Simulation summary

Compound & Symmetry & Case & Functional & Result \\
\hline
ScB4N5 & Imm2 & - & PET-MAD-S 1.6 (machine-learned potential) & lowest zone-center optical phonon frequency (negative if imaginary) 159.3 1/cm \\
Ga4AlBN6 & R3, rhombohedral & - & PET-OMat-S+D3(BJ) (machine-learned potential) & lowest zone-center optical phonon frequency (negative if imaginary) 163.0 1/cm \\
SnGeSc4S8 & R3m, rhombohedral & - & PET-MAD-S 1.6 (machine-learned potential) & lowest zone-center optical phonon frequency (negative if imaginary) 70.37 1/cm \\
Mg6TiO8 & Fm-3m, cubic & +2% uniaxial strain along [001] & hybrid DFT (HSE06) & lowest zone-center optical phonon frequency (negative if imaginary) 179.2 1/cm \\
InAlPAs & Pmm2 & +3% uniaxial strain along [001], other dimensions held & DFT (PBEsol) & lowest zone-center optical phonon frequency (negative if imaginary) 78.79 1/cm \\
Ba2CuH6 & I4/mmm, tetragonal & - & SevenNet-0 (machine-learned potential) & lowest zone-center optical phonon frequency (negative if imaginary) -713.6 1/cm \\
Sr2Ag2MgO2Se2 & I4/mmm, tetragonal & - & PET-OMat-S (machine-learned potential) & lowest zone-center optical phonon frequency (negative if imaginary) 41.40 1/cm \\
C2H12F6N6Ti & C2/m, monoclinic & at 2 GPa & r2SCAN+D3(BJ) & lowest zone-center optical phonon frequency (negative if imaginary) 55.14 1/cm \\
CdZn5S4Te2 & R3, rhombohedral & - & PET-OMat-S (machine-learned potential) & lowest zone-center optical phonon frequency (negative if imaginary) 48.82 1/cm \\
zinc-blende GaSb & - & -2.4% biaxial strain in the (001) plane & DFT (PBEsol) & lowest zone-center optical phonon frequency (negative if imaginary) 227.6 1/cm \\
Cs2SnClBr5 & I4mm & - & PET-MAD-S 1.6 (machine-learned potential) & lowest zone-center optical phonon frequency (negative if imaginary) 31.97 1/cm \\
Li2TlCl5 & I4mm, tetragonal & - & PET-OMAD-S (machine-learned potential) & lowest zone-center optical phonon frequency (negative if imaginary) -31.24 1/cm \\
ZrPtAu7 & Imm2 & - & SevenNet-0 (machine-learned potential) & lowest zone-center optical phonon frequency (negative if imaginary) 41.22 1/cm \\
W2Co3Al3 & P4mm, tetragonal & - & MACE-MPA-0 (machine-learned potential) & lowest zone-center optical phonon frequency (negative if imaginary) 94.59 1/cm \\
CoNi4 & R-3m, rhombohedral & - & SevenNet-l3i5 (machine-learned potential) & lowest zone-center optical phonon frequency (negative if imaginary) 89.32 1/cm \\
KLaSiSe2S2 & P21 & - & MACE-MPA-0 (machine-learned potential) & lowest zone-center optical phonon frequency (negative if imaginary) 52.95 1/cm \\
Sr2MoRhO6 & R-3, rhombohedral & - & CHGNet 0.3.0 (machine-learned potential) & lowest zone-center optical phonon frequency (negative if imaginary) -38.14 1/cm \\
La2PbI2 & R-3m, rhombohedral & - & rev-vdW-DF2 & lowest zone-center optical phonon frequency (negative if imaginary) 53.25 1/cm; energy at which optical absorption first reaches 10 per micrometre 0.545 eV; R(589 nm) 28.34 %; RI at 589 nm 2.531; k at 589 nm 1.288; RI at 193 nm 1.093 \\
LaCo2SiN & Cmcm & - & MACE-MPA-0 (machine-learned potential) & lowest zone-center optical phonon frequency (negative if imaginary) 82.96 1/cm \\
ordered ZnS0.25Te0.75 & P3m1, trigonal & - & DFT (PBEsol) & lowest zone-center optical phonon frequency (negative if imaginary) 33.35 1/cm \\
Ni3Cu3Ga2 & Pmmm, orthorhombic & - & PET-OMat-S (machine-learned potential) & lowest zone-center optical phonon frequency (negative if imaginary) 129.1 1/cm \\
C14H16Ag2N6O8 & P-1 & at 4 GPa & HSE06+D3(BJ) & lowest zone-center optical phonon frequency (negative if imaginary) 46.00 1/cm \\
AgTl5 & I4/mcm, tetragonal & - & hybrid DFT (HSE06) & lowest zone-center optical phonon frequency (negative if imaginary) 16.54 1/cm \\
Pd2Au3In2 & C2/m & - & MACE-MPA-0 (machine-learned potential) & lowest zone-center optical phonon frequency (negative if imaginary) 47.33 1/cm \\
MgSc2GeO6 & P-6m2, hexagonal & - & rigid-ion Morse (force field) & lowest zone-center optical phonon frequency (negative if imaginary) 87.89 1/cm \\
ZrNbC2 & P-3m1, trigonal & - & DFT (PBEsol) & lowest zone-center optical phonon frequency (negative if imaginary) 102.3 1/cm \\
KNa2VO4 & I-42m, tetragonal & - & PET-MAD-S 1.6 (machine-learned potential) & lowest zone-center optical phonon frequency (negative if imaginary) 120.4 1/cm \\
MgCuAs & I41md & - & MACE-MPA-0 (machine-learned potential) & lowest zone-center optical phonon frequency (negative if imaginary) 48.82 1/cm \\
Ta6FeBi2 & P-62m & - & MACE-MPA-0 (machine-learned potential) & lowest zone-center optical phonon frequency (negative if imaginary) 36.44 1/cm \\
HfMoNb & I4mm, tetragonal & - & PET-OMAD-S (machine-learned potential) & lowest zone-center optical phonon frequency (negative if imaginary) 125.5 1/cm \\
TiNi2Zn & P4/mmm, tetragonal & - & BEEF-vdW & lowest zone-center optical phonon frequency (negative if imaginary) 154.0 1/cm \\
TiInCl6 & R-3 & - & DFT (PBEsol) & lowest zone-center optical phonon frequency (negative if imaginary) 78.43 1/cm \\